HSE06 predicts that NbNiGe (P63mc) has a density of states N(E) averaged over approximately E_F ± 0.2 eV of 0.204 states/eV per atom.

HSE06 gives orthorhombic K4Be4AsP3 (Imm2) a cell volume per atom of 21.2 A^3/atom.